Simulation summary

We ran r²SCAN on an O atom (bonded to 2 Ga and 1 Zn; 3.92 Å from the defect) at interstitial H (charge -1; as a hydroxyl; nearest metals Zn at 2.4 Å, Ga at 2.5 Å, Ga at 2.7 Å, Zn at 2.9 Å and Zn at 2.9 Å) in amorphous InGaZnO4 (remark: such values missed their lab check; a learned potential made the glass; it may ionize in a larger cell; metals trap two of the electrons, and in HSE06 such forms are almost never as stable as charge +1) and found that its ¹⁷O quadrupole coupling C_Q (eQV_zz/h) is 4.49 MHz and its EFG asymmetry parameter η is 0.65.